{"formula": "HgC4N2H4Cl2", "sg": "C2/m, #12", "xc": "r²SCAN+rVV10", "√⟨u²⟩ per Cartesian component for Hg at 0 K [Å]": 0.043, "√⟨u²⟩ per Cartesian component for C at 0 K [Å]": 0.072, "√⟨u²⟩ per Cartesian component for N at 0 K [Å]": 0.068, "√⟨u²⟩ per Cartesian component for H at 0 K [Å]": 0.142, "√⟨u²⟩ per Cartesian component for Cl at 0 K [Å]": 0.066}